We ran rev-vdW-DF2 on AlH on W(110) (remark: this method missed its lab check) and found that its energy of formation from Al(s) and H₂(g) is -0.99 eV.
When a Ga atom (bonded to 4 O; 3.78 Å from the defect) at an O vacancy holding one H (charge -1; as H on metal; the missing O was bonded to 2 Ga and 2 Zn; nearest metals Ga at 1.5 Å, Ga at 1.6 Å, Zn at 1.9 Å, Zn at 2.4 Å and Zn at 2.9 Å) in amorphous Ga-Zn oxide (Ga:Zn = 1:1) is calculated with HSE06 on r2SCAN geometries (remark: such values missed their lab check; a learned potential made the glass; metals trap two of the electrons, and in HSE06 such forms are almost never as stable as charge +1), the quadrupole interaction constant C_Q of the ⁷¹Ga nucleus is -15.9 MHz.
We ran r2SCAN on H interstitial near the m-HfO₂(001)/a-SiO₂ interface (z = 0.5 Å into a-SiO₂ (z = 0 at interface 2), nearest bonded atoms 1 O at q = +1 and 2 Hf at q = -1) (remark: one site in one model; the H stays a proton, with its electrons on the stack's own atoms; the same calculation in HSE06 missed its lab check) and found that its disproportionation energy U_eff for 2 D^q → D^(q+1) + D^(q−1), q = 0 is -1.71 eV.
We ran HSE06-D3(BJ)//r2SCAN+rVV10 on the reaction SiCl2(g) → SiCl2* (addition to dangling bonds; the Si atom bridges the two sites) at an atom of a step's edge and the lower terrace's nearest (bare C and bare Si) on H-precovered 4H-SiC(0001) surface with bilayer steps, bare only where the reaction needs open sites (lateral cell area of 2.62 nm²) (remark: not checked against measurements) and found that its reaction energy relative to the separated reactants is -4.40 eV.
We ran RPBE on r2SCAN+rVV10 geometries on one Nb atom on free-standing monolayer 1H-WS2 with one S vacancy in the upper face (remark: the same calculation in r2SCAN+rVV10 missed its lab check) and found that its maximum binding energy over all sites, relative to the free atom (positive = bound) is 4.56 eV, its ΔE_TS for atom permeation, referenced to the gas-phase atom is -0.24 eV, its energy of the lowest-energy site referenced to the adatom on the pristine sheet is -2.96 eV and its energy at the through-sheet saddle point with respect to an adatom on the defect-free sheet is 1.36 eV.
We ran transition-state theory on rev-vdW-DF2//r2SCAN+rVV10 on the etch step (*Si)2(*SiF)CF + HF(g) → (*Si)(*SiF)CHF + *SiF (HF breaking the C-Si back bond; C in place of the reacting Si atom) on F-terminated Si(100)-(2×1) (one F per dimer atom) (1.18 nm² slab model) (remark: r2SCAN+rVV10 missed its lab check on barriers) and found that its log10 of the forward rate per vacant site (s⁻¹) from the gas at a reactant partial pressure of 1 Torr and 25 °C is -18.6, its log10 of the forward rate per vacant site (s⁻¹) from the gas at a reactant partial pressure of 1 Torr and 250 °C is -9.3, its log10 of the forward rate per vacant site (s⁻¹) from the gas at a reactant partial pressure of 1 Torr and 600 °C is -4.3, its log10(k/s⁻¹) for barrier crossing from the adsorbed state at 25 °C is -14.3, its log10(k/s⁻¹) for barrier crossing from the adsorbed state at 250 °C is -2.8 and its log10(k/s⁻¹) for barrier crossing from the adsorbed state at 600 °C is 3.3.
When the gas-phase dissociation Ti(MeCp)Cl3⁺ → TiCl3⁺ + MeCp is calculated with ωB97M-V//ωB97X-D3(BJ) (remark: not checked against measurements), the D(0 K) is 3.17 eV.
When the hcp Ru(0001) / 7 C atoms per nm² / hcp Ru(0001) junction (listed from the bottom up, close-packed rows parallel) is calculated with RPBE (remark: the same calculation in r2SCAN missed its lab check; an idealized interface), the interface-stack work of separation, weakest plane is 3.90 J m⁻².
When an individual Rh adatom at the Cu(111) B-step with triangular microfacets is calculated with r2SCAN+rVV10 (remark: this method missed its lab check on metal adatoms; one such structure, met by chance), the atomic adsorption energy with respect to the isolated atom, once incorporated into or reconstructing the surface is -5.135 eV.
When freestanding 2H-MoS₂ monolayer with one S vacancy is calculated with rev-vdW-DF2, the charge state with the lowest formation energy at midgap E_F is 0.00 e.
When Be on Ga's site in beta-Ga2O3 [C2/m] (tetrahedral Ga site, charge -1) is calculated with HSE06, the smallest eigenvalue of the on-site force-constant matrix of Be is 7.1 eV/Å², the intermediate principal on-site spring constant k_mid of beryllium is 12.8 eV/Å² and the on-site force constant of Be along the stiffest direction is 16.0 eV/Å².
We ran ωB97M-V/SMD//B3LYP-D4 on acid hydrolysis of the Si–N bond in the silicon nitride cluster model Si(OH)₃-NHSiF₃ by H₃O⁺ in aqueous solution (associative attack at 1 molar etchant, with 3 more water molecules included explicitly) (remark: this method missed its lab check; probably too high, as the hydronium must stay beside the bond) and found that its ΔE_el(separated reactants → reactant complex) is -39.4 kJ mol⁻¹, its TS1 electronic energy relative to the free reactants (Si-O bond forms) is 12.5 kJ mol⁻¹, its electronic energy of the intermediate adduct with respect to the isolated reactants is -29.0 kJ mol⁻¹, its electronic energy of the second transition state (Si–N bond breaking with hydrogen transfer) with respect to the isolated reactants is -12.0 kJ mol⁻¹ and its electronic energy change from the isolated reactants to the product complex is -61.1 kJ mol⁻¹.
When the gas-phase reaction GeCl2(PH3) → GeCl2 + PH3 is calculated with a collision-limit estimate on r2SCAN-D4//PBE0-D3(BJ) (remark: not checked against measurements), the upper bound on log10(k∞/s⁻¹) at 200 °C is 11.9 and the upper bound on log10(k∞/s⁻¹) at 300 °C is 12.7.
We ran CCSD(T)//ωB97X-D3(BJ) on dissociative electron attachment to gas-phase Cu(C₂H₄) giving Cu⁻ + C₂H₄ (remark: not checked against measurements) and found that its 0 K thermochemical threshold energy is -0.96 eV.
We ran optB88-vdW//r2SCAN+rVV10 on the reaction toluidine → C7H8N* + H* (by N-H scission; toluidine = p-toluidine) on pristine Mo(110) (slab cell with a surface area of 1.12 nm²) (remark: not checked against measurements) and found that its annealed-surface reaction energy, separated reactants to adsorbed products is -3.27 eV.
We ran PBEsol ΔSCF on r2SCAN+rVV10 geometries on a surface O atom (bonded to 2 Zr, and to Si of the adsorbate; 0.3 Å below the adsorbate-free surface's top heavy atom) beside the adsorbed product of the step O-H* + SiH2(NEt2)2 → O-SiH2(NEt2)* + HNEt2 on hydroxylated monoclinic ZrO₂ (-111) facet with 4.5 μ-OH groups per nm² (θ = 0.75 nm⁻²) (remark: its lab check passed, but had no case like this; the product may have lower forms) and found that its O 1s core-level binding energy (CLBE, from the surface's pre-adsorption vacuum level, aligned to one measured peak) is 535.70 eV and its O 1s binding energy shift relative to the substrate peak is 0.87 eV.
We ran r2SCAN+rVV10//rev-vdW-DF2 on CH₃OH(a) → CH₃O(a) + H(a) on Al₃Sc(111)-Al/Sc (remark: the same calculation in rev-vdW-DF2 missed its lab check) and found that its transition-state energy relative to the adsorbed reactant is 0.69 eV and its transition-state energy referenced to the vapour-phase reactant is -0.29 eV.
When gaseous Ru(dmpd) (name: (2,4-dimethylpentadienyl)ruthenium) is calculated with ωB97M-V//ωB97X-D3(BJ) (remark: not checked against measurements), the vertical IP is 5.71 eV, the adiabatic ionization energy is 5.59 eV, the E(neutral) − E(anion) with both at the neutral equilibrium geometry is 0.29 eV, the AEA is 0.48 eV and the anion vertical detachment energy is 0.51 eV.
When the reaction Ir(EtCp)(cod)* → Ir(cyclo[CH2CH2CHCHCH2CHCHCH])(EtCp)* + H* on Al/Ir-terminated IrAl(110) (cod: 1,5-cyclooctadiene) is calculated with rev-vdW-DF2 (remark: this method missed its lab check), the transition-state energy relative to the adsorbed reactant is 0.48 eV and the transition-state energy referenced to the vapour-phase reactant is -0.49 eV.
We ran RPBE//rev-vdW-DF2 on adsorbed CH₃ on the Ru/Si-terminated (110) surface of CsCl-type RuSi (remark: the same calculation in rev-vdW-DF2 missed its lab check) and found that its adsorbate binding energy (negative = attractive) is -1.34 eV and its formation energy ΔE_f with respect to gaseous CH₄ and H₂ is 1.03 eV.
When the gas-phase dissociation PFCl2⁻ → PFCl⁻ + Cl is calculated with ωB97M-V//ωB97X-D3(BJ) (remark: not checked against measurements), the D(0 K) is 3.37 eV.
When NF₃ on the bare rhodium (111) surface (adsorbed as the whole molecule, 1.01 per square nanometre) is calculated with rev-vdW-DF2 (remark: at best metastable, as a reacted form is lower in r2SCAN+rVV10), the minimum N-Rh distance between adsorbate N and surface Rh is 1.95 Å.
When an In atom (bonded to 4 O and 1 H; to 5 O without the defect; 1.89 Å from the defect) at an O vacancy holding one H (charge +1; as H on metal; the missing O was bonded to 2 In and 2 Zn; nearest metals In at 2.1 Å, Zn at 2.2 Å, Zn at 2.6 Å, In at 2.6 Å and Zn at 3.3 Å) in In-Zn-O in the amorphous phase (In:Zn at. ratio 2:1) is calculated with HSE06 on r2SCAN geometries (remark: such values missed their lab check, which had only other elements; a learned potential made the glass), the C_Q(¹¹⁵In) is 280 MHz.
We ran r2SCAN+rVV10 on CF2 adsorbed on bare RuAl(110) (coverage 1.00 per nm², intact) (remark: at best metastable, as a reacted form is lower in r2SCAN+rVV10) and found that its minimum C-Ru distance between adsorbate C and surface Ru is 2.03 Å and its largest Δr(C–F) upon adsorption is 0.085 Å.
We ran r2SCAN on HSE06 geometries on interstitial N in alpha-Al2O3 [R-3c] (charge +1, spin 1, about C1 symmetry, nucleus: O with 4 Al at 1.87 to 1.99 Å, 2.47 Å from the atom with the most spin) (remark: a lower, rearranged state exists; the ground state is unsure; in a test radical the isotropic part was over 25% off the all-electron value) and found that its isotropic hyperfine parameter a for ¹⁷O is -9.99 MHz and its anisotropic ¹⁷O hyperfine coupling constant b (A∥ = a + 2b) is -4.73 MHz.
We ran PBEsol on the band of the bend of OH bonded to two Hf (the 3rd highest in wavenumber of 5 such; one mode per cell) at the reacting site after the step (O)2HfCl2* + H2O → (O)2HfCl(OH)* + HCl (earlier: HfCl4 binds at O-H and loses Cl as HCl, then the grafted group loses Cl as HCl to another O-H) on hydroxyl-terminated monoclinic HfO₂(-111) with 2.3 terminal and 2.3 bridged OH per nm² (A_cell = 1.3 nm²) (remark: such values missed their lab check in r2SCAN+rVV10; the product may have lower forms) and found that its vibrational frequency in the harmonic approximation is 875 cm^-1.
We ran PW6B95-D3(BJ)//ωB97X-D3(BJ) on the gas-phase ligand exchange CoCp(CO)2 + AlH3 → CoH(CO)2 + AlH2Cp (remark: not checked against measurements; one step's saddle wasn't found in DFT) and found that its singlet TS enthalpy at 298 K with respect to the isolated reactants (step 2 of 2) is -1.1 kJ mol⁻¹.
We ran r2SCAN-D4//PBE0-D3(BJ) on the gas-phase reaction MoEt6 → MoHEt5 + C2H4 (remark: not checked against measurements) and found that its reaction enthalpy at 298 K is 66.2 kJ mol⁻¹.
When an In atom (neighbours O at 2.12, 2.14, 2.16, 2.16 and 2.43 Å; nearest metal Ga at 3.06 Å; 2.77 Å from the defect) at an O vacancy holding one H (charge 0; as H on metal; the missing O was bonded to 1 In, 1 Ga and 1 Zn; nearest metals Ga at 1.9 Å, In at 2.0 Å, Zn at 2.3 Å, In at 2.8 Å and Ga at 3.0 Å) in amorphous In-Ga-Zn-O (In:Ga:Zn = 3:2:1) is calculated with HSE06 on r2SCAN geometries (remark: not checked against measurements; a learned potential made the glass; it may ionize in a larger cell; this method's Ga and In couplings were 30 to 70% too small in two measured radicals; the isotropic part lacks core polarization; this form is never the stable one in HSE06), the ¹¹⁵In Fermi contact hyperfine coupling is 847 MHz, the ¹¹⁵In hyperfine coupling tensor principal component (smallest in magnitude) is 820 MHz, the ¹¹⁵In hyperfine coupling tensor principal component (intermediate in magnitude) is 823 MHz and the ¹¹⁵In hyperfine coupling tensor principal component (largest in magnitude) is 898 MHz.
We ran RPBE//rev-vdW-DF2 on SiH3SiH2SiH2 adsorbed on Si/Ti-terminated C54-TiSi2(131) (axes a < b < c) (remark: the same calculation in rev-vdW-DF2 missed its lab check; a bond is so stretched that an adsorbate may be little more than its pieces) and found that its formation energy ΔE_f with respect to gaseous SiH₄ and H₂ is -1.04 eV.
When the reaction C5H7O2* + H2 → Hacac + H* at a full inhibitor layer of acetylacetone (enol) (bound by Hacac + OH* → C5H7O2* + H2O; 2.0 per nm²) on amorphous TiO₂ with 4.1×10¹⁴ OH/cm² (slab cell with a surface area of 1.46 nm²) is calculated with ωB97M-V//r2SCAN+rVV10 (remark: r2SCAN+rVV10 missed its lab check on layers' densities and losses; one patch of a glass that a learned potential made), the reaction barrier from the adsorbed state is 1.84 eV, the transition-state energy relative to the separated reactants is 1.68 eV, the reaction energy from the separated reactants to the adsorbed products is 1.53 eV, the overall reaction energy, separated reactants to separated products is 2.17 eV and the gaseous product desorption energy is 0.63 eV.
When surface decomposition of CH₃CH₂CHC* to CH₃CHCHC* + H* on the Si termination of NbSi₂(10-12) is calculated with harmonic transition-state theory on RPBE//rev-vdW-DF2, the log10(k_1/s⁻¹), forward step, T = 200 °C is 1.5, the log10(k_1/s⁻¹), forward step, T = 300 °C is 3.5, the log10(k_1/s⁻¹), forward step, T = 400 °C is 4.9 and the log10 of the reverse reaction rate per site in s⁻¹ at unit coverages and 300 °C is 2.5.